Computed values

LDA run on SeTe₃TiW (P3m1) (remark: doubtful: it includes the strain energy of another functional's geometry) finished: formation energy from the elements = -0.42 eV/atom
GGA-PBE run on Ga7AlAs6Sb2 (Pm) (remark: doubtful: it includes the strain energy of another functional's geometry) finished: formation energy from the elements = -0.27 eV/atom